RPBE run on cubic intermetallic TcIr3(111) (Pm-3m) finished: adsorption energy of H by RPBE = -0.31 eV, adsorption energy of OH by RPBE = 0.10 eV, adsorption energy of H less that of OH by RPBE = -0.41 eV
RPBE run on orthorhombic Ir1 Pd2 Si1 Te2(001) (Pnma), slab: large finished: adsorption energy of H by RPBE = -0.03 eV, adsorption energy of S by RPBE = 0.29 eV, adsorption energy of H less that of S by RPBE = -0.33 eV